Simulation summary

We ran harmonic transition-state theory on rev-vdW-DF2 on the surface reaction TaBr$_5$* → TaBr$_4$* + Br* on aluminum-terminated Al$_3$Ta(110) precovered with 3.6 CH$_3$CH(CH$_2$)CH$_3$/nm² (slab cell with a surface area of 1.4 nm²) (remark: this method missed its lab check on clean surfaces' barriers; the layer rearranges into a higher form than its reference, and a lower one may exist; any barrier to entering the layer is left out; may be too fast, as any rise to the separated fragments isn't counted) and found that its log10(reaction probability per collision from the gas) at 300 °C, site blocking by the layer ignored is -5.6.

When the arsenic vacancy near the interface between Al$_2$O$_3$ and In-terminated InAs(001) (2.0 Å deep in InAs, from interface 1 at its cation-terminated top (001) face bordering Al$_2$O$_3$) is calculated with HISS (remark: one site in one model; one charge is only metastable; includes a wider rearrangement of the stack; the same calculation in HSE06 missed its lab check), the Fermi level position above the InAs VBM where the stable charge state changes between -2 and -3 is 1.35 eV.

When a surface O atom (bonded to H and 3 La, and to Zr of the adsorbate; donating an H bond to N; 0.1 Å below the adsorbate-free surface's top heavy atom) beside the adsorbed product of the step O-H* + Zr(NMe2)4 → O-Zr(NMe2)3* + HNMe2 on hydroxylated hexagonal La2O3(0001), with 10.0 OH per nm² (coverage 0.83 per nm²) is calculated with r²SCAN ΔSCF on r²SCAN+rVV10 geometries (remark: its lab check passed, but had no case like this; one of several forms of this termination; the surface is metastable, as it has a lower form; the substrate's O line converged slowly; the product may have lower forms), the initial-state component of the O 1s binding energy shift with respect to the substrate line is 0.98 eV.

When t-HfO$_2$:Lu (P42/nmc) with 6.25% Lu on the cation sublattice and 1.56% charge-compensating V_O on the O sublattice (0% biaxial strain relative to the polar phase's (111) plane, lowest-energy orientation for this phase, one Hf$_{30}$Lu$_2$O$_{63}$ SQS cell) is calculated with DFT-LDA (remark: the same calculation in r2SCAN+rVV10 missed its lab check), the mean static relative permittivity at constant strain is 42.4, the static κ normal to the film at fixed strain, fourfold axis about 55° off the film normal is 32.7, the smallest principal value of ε$_r$^S (static) is 19.8, the median principal value of the static relative permittivity tensor, constant strain is 38.5 and the maximum principal value of the clamped static dielectric tensor (constant strain) is 68.9.

We ran detailed balance with unit sticking on optB88-vdW//rev-vdW-DF2 on Al(C2H5)2(EtCp) adsorbed on Al-terminated Ni2Al3(10-11) (remark: the same calculation in rev-vdW-DF2 missed its lab check on binding energies; an adsorbate's ring lies on the surface, and has nearly left its metal) and found that its log10 of the desorption rate constant in s⁻¹ at 200 °C is -4.2, its log10 of the desorption rate constant in s⁻¹ at 300 °C is -0.2 and its log10 of the desorption rate constant in s⁻¹ at 400 °C is 2.6.

When the band of the O-H stretch of OH bonded to Hf (one mode per cell) at the reacting site before the step O-H* + O-MoO2Cl* → (O)2MoO2* + HCl (earlier: MoO2Cl2 binds at O-H and loses Cl as HCl) on hydroxylated m-HfO$_2$($\bar{1}$11) (2.3 terminal OH and 2.3 μ-OH per nm²) (1.3 nm² per periodic cell) is calculated with rev-vdW-DF2 (remark: such values missed their lab check in r2SCAN+rVV10; other bonds also changed, which the equation doesn't show), the vibrational frequency in the harmonic approximation is 3687 cm⁻¹.

When an H on metal at an O vacancy holding one H (charge -1; with two electrons trapped on metals) in amorphous In-Zn-O with In:Zn = 1:1 is calculated with r2SCAN meta-GGA (remark: such values missed their lab check, which had only other elements; a learned potential made the glass; most sites may ionize in a larger cell; some sites aren't minima in HSE06; most sites are probably less stable than at charge +1), the average absolute quadrupolar coupling constant C_Q of H-2, 6 sites bonded to 2 Zn is 0.053 MHz.

We ran r2SCAN meta-GGA on Cu interstitial at the (111) CTB in cubic indium arsenide (InAs) in F$\bar{4}$3m (rotational twin, charge state +1) and found that its Bader charge of Cu at the lowest-energy site in the fault is 0.18 e, its d$_{NN}$(Cu), lowest-energy fault site is 2.477 angstrom, its copper Bader net charge away from the fault (bulk-like site) is 0.20 e and its nearest-neighbor distance of Cu far from the fault is 2.484 angstrom.